Within ωB97M-V/SMD//B3LYP-D4, the second transition state in the aqueous cleavage of the Si-O bond of Si(CF3)(OH)2-OSiH3 (a cluster model of a low-k film or a silane's monolayer) by HF2⁻ (3 further explicit waters, etchant at 1 mol/L, associative path; at this point: H transfer) (remark: the vibrations don't confirm a saddle) is found to have a WBI of the Si–O bond to the leaving group of 0.42, an IAO net charge q(Si) of the central atom of 1.78 e and an IAO atomic charge on the departing O atom of -0.89 e.
Within ωB97M-V/SMD//B3LYP-D4, the intermediate in the aqueous cleavage of the Si-O bond of Si(C(CH3)3)(OH)2-OSiH3 (a cluster model of a low-k film or a silane's monolayer) by acid hydrolysis with H3O⁺ (3 further explicit waters, etchant at 1 mol/L, associative path; at this point: adduct) is found to have a WBI of the Si–O bond to the leaving group of 0.40, an IAO net charge q(Si) of the central atom of 1.75 e and an IAO atomic charge on the departing O atom of -0.83 e.
Within ωB97M-V/SMD//B3LYP-D4, the first intermediate in the cleavage of the Si–O bond of the SiO2 cluster model SiF3-OSi(OH)3 by OH⁻ in water (6 further explicit waters, etchant at 1 mol/L, associative path; at this point: adduct) is found to have a WBI of the Si–O bond to the leaving group of 0.73, an IAO net charge q(Si) of the central atom of 2.03 e and an IAO atomic charge on the departing O atom of -1.03 e.
the first intermediate in the aqueous cleavage of the Si-O bond of Si(OH)3-OB(OH)3⁻ (a cluster model of borosilicate glass) by F⁻ with NH4⁺ (3 further explicit waters, etchant at 1 mol/L, its parts already together, associative path; at this point: adduct) was studied in ωB97M-V/SMD//B3LYP-D4, where its WBI of the Si–O bond to the leaving group equals 0.57, its IAO net charge q(Si) of the central atom equals 1.89 e, its IAO atomic charge on the departing O atom equals -0.88 e and its Wiberg bond index of the newly formed Si–F bond equals 0.45.
Within ωB97M-V/SMD//B3LYP-D4, INT3 of Si-O bond hydrolysis in the Si(OSiH3)2F-OSiH3 cluster model of SiO2 in water (3 further explicit waters, in pure water, associative path; at this point: adduct) is found to have a WBI of the Si–O bond to the leaving group of 0.67 and an IAO atomic charge on the departing O atom of -1.01 e.
Within ωB97M-V/SMD//B3LYP-D4, the second intermediate in the aqueous cleavage of the Si-O bond of Si(OH)3-OSiH3 (a cluster model of SiO2) by H3PO4 (2 further explicit waters, etchant at 1 mol/L, associative path; at this point: adduct) (remark: a structure keeps a stray imaginary mode) is found to have a WBI of the Si–O bond to the leaving group of 0.35, an IAO net charge q(Si) of the central atom of 1.89 e and an IAO atomic charge on the departing O atom of -0.84 e.
Within ωB97M-V/SMD//B3LYP-D4, the first intermediate in the aqueous cleavage of the Si-O bond of Si(OH)3-OHf(OH)3 (a cluster model of a silicate of Hf) by H3PO4 (3 further explicit waters, etchant at 1 mol/L, associative path; at this point: adduct) is found to have a WBI of the Si–O bond to the leaving group of 0.77, an IAO net charge q(Si) of the central atom of 1.87 e and an IAO atomic charge on the departing O atom of -0.97 e.
Within ωB97M-V/SMD//B3LYP-D4, the third transition state in the aqueous cleavage of the Si-O bond of SiF3-OZr(OH)3 (a cluster model of a silicate of Zr) by F⁻ (3 further explicit waters, etchant at 1 mol/L, associative path; at this point: Si-O forms and H transfer) is found to have a WBI of the Si–O bond to the leaving group of 0.62, an IAO net charge q(Si) of the central atom of 2.04 e, an IAO atomic charge on the departing O atom of -0.84 e and a WBI(Si–O, forming) of 0.06.
Within ωB97M-V/SMD//B3LYP-D4, Si(OH)2F-OSi(OH)3 (SiO2 cluster model) + F⁻ at TS1 of aqueous Si-O bond cleavage (1 further explicit water, etchant at 1 mol/L, associative path; at this point: Si-F forms) is found to have a WBI of the Si–O bond to the leaving group of 0.71, an IAO net charge q(Si) of the central atom of 1.98 e, an IAO atomic charge on the departing O atom of -1.03 e and a WBI(Si–F, forming) of 0.18.
the first intermediate of Si-O bond rupture by H2O in Si(OSiH3)F2-OSiH3 (cluster representation of SiO2) in aqueous solution (2 further explicit waters, in pure water, associative path; at this point: adduct) was studied in ωB97M-V/SMD//B3LYP-D4, where its WBI of the Si–O bond to the leaving group equals 0.70, its IAO net charge q(Si) of the central atom equals 1.97 e and its IAO atomic charge on the departing O atom equals -1.03 e.
Within ωB97M-V/SMD//B3LYP-D4, the intermediate in the aqueous cleavage of the Si-O bond of Si(OH)2-O in the ring Si(OH)2O(SiH2O)3 (a cluster model of SiO2) by F⁻ with NH4⁺ (3 further explicit waters, etchant at 1 mol/L, its parts already together, associative path; at this point: adduct) is found to have a WBI of the Si–O bond to the leaving group of 0.65, an IAO net charge q(Si) of the central atom of 1.89 e, an IAO atomic charge on the departing O atom of -1.02 e and a Wiberg bond index of the newly formed Si–F bond of 0.44.